Calculated properties

| Formula | Case | Theory | Remark | Quadrupole coupling C_Q of ¹⁷O [MHz] |
|---|---|---|---|---|
| amorphous InGaZnO4 of low density (5.24 g/cm³) | O atom (bonded to 1 In, 1 Ga and 1 Zn; 3.55 Å from the defect) at an O vacancy (charge 0; the missing O was bonded to 1 In, 1 Ga and 1 Zn; nearest metals Ga at 1.5 Å, Zn at 1.7 Å, In at 2.3 Å, Zn at 3.0 Å and Zn at 3.2 Å) | LAK on r2SCAN geometries | such values missed their lab check; a learned potential made the glass; the structure isn't a minimum in HSE06 | -3.48 |
| amorphous In2O3 | O atom (bonded to 4 In; to 3 In without the defect; 2.56 Å from the defect) at interstitial H (charge -1; as H on metal; nearest metals In at 1.9 Å, In at 2.0 Å, In at 2.8 Å, In at 2.8 Å and In at 3.1 Å) | HSE06 on r2SCAN geometries | such values missed their lab check; a learned potential made the glass; usually not the lowest form at this charge; includes a lasting rearrangement of the glass | 4.00 |